Compound & Space group & Case & Theory & Result \\
\hline
Au1 Ti1 Zn2 & - & thin (110)-oriented layer, ~9 Å thick & PBEsol & workfunction 4.6 eV \\
Ca1 P2 Zr1 & R3m, #160 & (11-20) slab, 3.8 Å thick film & HSE06+BSE & electron–hole binding energy of the lowest direct excitonic state 0.670 eV; optical gap (lowest bright exciton) 0.642 eV \\